Calculated properties

- tetragonal Co6 Ni1 Ti1 (#123), 67% unlike-species pairs, P4/mmm ordering: DFT (PBEsol) DOS within ~0.4 eV of EF 1.201 states/eV per atom, spin polarization near the Fermi level -55.51 %, maximum local spin moment 1.337 μB, magnetocrystalline anisotropy K per atom (K > 0 for an easy axis) 0.003 meV/atom, MCA energy density (+ easy axis, − easy plane) 0.042 MJ/m³, orbital moment of the most magnetic element 0.062 μB
- orthorhombic CV2, under uniaxial strain of +2% in the [100] direction, other dimensions fixed: DFT (PBEsol) DOS within ~0.4 eV of EF 0.689 states/eV per atom, strain energy 4.816 meV/atom, uniaxial stress σ (positive in tension) 7.956 GPa
- monoclinic Pt2 S6 Se1 Te1 V2 (#8): mTASK DOS within ~0.4 eV of EF 0.251 states/eV per atom, spin polarization near the Fermi level 43.53 %, maximum local spin moment 1.678 μB
- monoclinic Mo7 W5 (#10), -1% isotropic strain within the (001) plane: MS2 (remark: doubtful) DOS within ~0.4 eV of EF 0.527 states/eV per atom
- triclinic C4 Nb1 W2 Zr1 (#2): r2SCAN meta-GGA DOS within ~0.4 eV of EF 0.358 states/eV per atom, total energy with respect to the P2/m-ordered phase 25.67 meV/atom
- W2Pb2S5Se3 (P3m1), at 0.5 GPa: r2SCAN+rVV10 DOS within ~0.4 eV of EF 0.402 states/eV per atom
- Ti5Ru6 (Immm), +2% biaxial strain in the (100) plane: r2SCAN meta-GGA DOS within ~0.4 eV of EF 0.670 states/eV per atom, strain energy 10.39 meV/atom, direction-averaged in-plane stress σip (positive for tension) 5.757 GPa
- tetragonal Nb1 Se1 Ta1 (#99), 27% unlike-species pairs, P4mm ordering: r2SCAN+D3(BJ) DOS within ~0.4 eV of EF 0.545 states/eV per atom, relative energy vs. the P4mm ordering with 54% heteroatomic pairs 1.571 meV/atom